We ran r²SCAN on TiSi2 on Si(111), with segregated Cl and found that its interfacial energy σ is 1.13 J/m².
When Sb on c-BN(001) is calculated with r²SCAN, the interfacial energy σ is 4.77 J/m².
We ran r²SCAN on ErSb on ZnS(110) and found that its interfacial energy σ is -0.72 J/m².
We ran r²SCAN on the ZrB2/4H-SiC(0001) interface and found that its interfacial energy σ is 1.46 J/m².
We ran r²SCAN on the Ru2Si/Si(001) interface, with segregated In and found that its interfacial energy σ is -0.08 J/m².
When the Mg2Er/ZnO(000-1) interface is calculated with r²SCAN, the interfacial energy σ is -9.26 J/m².
When the Ti2Pd3/ZnO(10-10) interface is calculated with r²SCAN, the interfacial energy σ is -0.59 J/m².
We ran r²SCAN on the IrSn/Ga2AsP(001) interface and found that its interfacial energy σ is 0.73 J/m².
When the ScNiGa2/Si(110) interface is calculated with r²SCAN, the interfacial energy σ is 0.62 J/m².
When the SnP3/4H-SiC(000-1) interface is calculated with r²SCAN, the interfacial energy σ is 1.56 J/m².
When the ErAu/GaP(110) interface is calculated with r²SCAN, the interfacial energy σ is -0.30 J/m².
We ran r²SCAN on the TiSi/InGaP2(110) interface and found that its interfacial energy σ is 0.69 J/m².